Computed values

With PBEsol, we obtain for Sn4N2TeSe (space group P-6m2) a volume of 20.2 Å³ per atom.
Calculations on Pt3SSe3Te2 (space group Cm) with PBEsol yield a volume of 21.0 Å³ per atom.
With r2SCAN, we obtain for In4Ag3Ni5 (space group P3m1) a volume of 15.4 Å³ per atom.
Calculations on PdHfSb (space group P-62m) with PET-OMat-S (machine-learned potential) yield a volume of 19.8 Å³ per atom.